Simulation summary

compound; space group; case; functional; remark; E_form [eV]
MoWS4; P-3m1; neutral tungsten antisite on the molybdenum site, 48-atom cell, from the pure elements; PBE+D3(BJ); -; 0.14
Zn5Cd2O7; R3m; neutral missing zinc atom (site 2 of 5), 42-atom cell, from the pure elements; r²SCAN; doubtful: it includes the strain energy of another functional's geometry; 6.13
ZnCdMg2O4; P3m1; neutral magnesium antisite on the cadmium site, 32-atom cell, from the pure elements; PBEsol; -; -3.46
ZnCdMg4O6; P2/m; neutral missing oxygen atom (site 3 of 4), 24-atom cell, from the pure elements; r²SCAN; -; 7.32
AlB2-type zirconium boride; P6/mmm; neutral missing boron atom, 24-atom cell, B-rich; PBEsol; doubtful: it includes the strain energy of another functional's geometry; 3.99
AlScY2O6; R3; neutral missing oxygen atom (next to 1 Al, 1 Sc and 2 Y), 40-atom cell, from the pure elements; r²SCAN; -; 7.04
NiAl2; P-3m1; neutral hydrogen interstitial, 27-atom cell, Ni-rich; RPBE; doubtful: it includes the strain energy of another functional's geometry; 0.58
SiGe; C2/c; neutral Ge-on-Si antisite, 64-atom cell, Si-rich; optB88-vdW; doubtful: it includes the strain energy of another functional's geometry; 0.03
In4Ga3AlN8; P-4; neutral N interstitial, 32-atom cell, from the pure elements; PBE; -; 3.72
Cd2ZnS3; Cmc21; neutral Cd vacancy (site 2 of 2), 24-atom cell, from the pure elements; PBE; -; 3.87
cubic silicon diphosphide; -; neutral silicon antisite on the phosphorus site, 24-atom cell, P-rich; LDA; doubtful: it includes the strain energy of another functional's geometry; 1.66
Sn2GeSi; P3m1; neutral missing silicon atom (next to 1 Ge and 3 Sn), 32-atom cell, from the pure elements; PET-OMat-S (machine-learned potential); -; 1.18
Al5P3Sb2; I-4m2; neutral missing antimony atom, 30-atom cell, from the pure elements; PBEsol; -; 2.51
In4GaAs5; Cm; neutral In vacancy (site 1 of 4), 30-atom cell, from the pure elements; PBEsol; doubtful; 3.02
WRuN2; P3m1; neutral C interstitial, 32-atom cell, from the pure elements; PET-OMAD-S (machine-learned potential); -; 5.50
InGaZnO4; R3m; neutral O vacancy (next to 3 In and 1 Zn), 28-atom cell, from the pure elements; PBE; doubtful: it includes the strain energy of another functional's geometry; 3.93
zinc tin trioxide (ZnSnO3); R32; neutral missing zinc atom, 40-atom cell, from the pure elements; PBEsol; -; 5.82
SnSi4C3Ge2; Cm; neutral C vacancy (site 1 of 3), 30-atom cell, from the pure elements; AM05; doubtful: it includes the strain energy of another functional's geometry; 1.46
B11 AgZr; -; neutral missing silver atom, 32-atom cell, Zr-rich; PBEsol; -; 1.14
NiTeSe; P3m1; neutral Se vacancy, 27-atom cell, from the pure elements; optB88-vdW; doubtful: it includes the strain energy of another functional's geometry; 1.13
CrMo3N4; P-6m2; neutral hydrogen interstitial, 32-atom cell, from the pure elements; SevenNet-0 (machine-learned potential); -; 1.62
Ge9Si; Cm; neutral Ge vacancy (site 2 of 9), 30-atom cell, Si-rich; LDA; doubtful; 2.17
β-cobalt monoaluminide; -; neutral missing cobalt atom, 32-atom cell, Co-rich; LAK; doubtful: it includes the strain energy of another functional's geometry; 1.13
iron hemiboride (Fe2B); I4/mcm; neutral missing boron atom, 24-atom cell, B-rich; r²SCAN; doubtful: it includes the strain energy of another functional's geometry; 1.58